{"compound": "tetragonal CaTiO3", "space_group": "I4/mcm, tetragonal", "system": "under uniaxial strain of -1.5% in the [110] direction", "method": "AM05", "remark": "doubtful", "hole mass (harmonic mean over directions) [m_e]": 0.669}
{"compound": "CsKS", "space_group": "Pnma, orthorhombic", "system": "at the lattice parameters of RbKS", "method": "SCAN", "remark": "doubtful", "hole mass (harmonic mean over directions) [m_e]": 1.581}
{"compound": "BaSrAl2F10", "space_group": "C2, monoclinic", "method": "EV93", "remark": "doubtful", "hole mass (harmonic mean over directions) [m_e]": 7.568}
{"compound": "In2ZrCl6", "space_group": "P-31m, trigonal", "method": "r2SCAN+rVV10", "hole mass (harmonic mean over directions) [m_e]": 0.614}